First-principles data

We ran r2SCAN+rVV10 on isolated Ta atom on free-standing monolayer h-BN with a four-atom hole (one N and its 3 neighbours) passivated by one H on each of its 6 rim atoms (where the adatom comes to rest) and found that its Bader charge of Ta is 0.54 e, its Hirshfeld moment of Ta is 2.49 μB, its net spin moment is 3 μB, its shortest Ta-N distance is 2.20 Å and its shortest Ta-B distance is 2.27 Å.

We ran RPBE on an Mo(110) substrate with a pseudomorphic Al coating (remark: the same calculation in r2SCAN+rVV10 missed its lab check on wetting) and found that its energy per atom to add monolayer 1 from the unstrained bulk metal (negative if it wets) is -0.73 eV, its energy per atom to add monolayer 2 from the unstrained bulk metal is -0.16 eV, its change in surface energy from the first monolayer, against the bulk metal is -1.65 J/m², its binding energy per atom of the first monolayer against free atoms (positive if bound) is 3.89 eV and its energy per atom to bury the first monolayer under the substrate's top layer is 0.70 eV.